Simulation summary

BiSbSeTe2 [R3m, no. 160], nanosheet, layer number N = 1 by revPBE+D3 (remark: doubtful) → electron affinity χ 4.32 eV
chalcopyrite CuAlTe2(110) surface, thickness t = 10.8 Å by MS2 → electron affinity χ 4.10 eV
InAs [Pa-3], (001) surface, 7.5 Å film by r²SCAN (remark: doubtful: the cells may differ in a second way, such as a distortion that only some of them made, so their differences needn't come from the stated change) → electron affinity χ 3.95 eV [observed: InAs (zincblende, F-43m): electron affinity = 4.9 eV (298 K)]
CsKSnCl6 [F-43m], (110) surface, 11.1 Å film by PBE → electron affinity χ 4.57 eV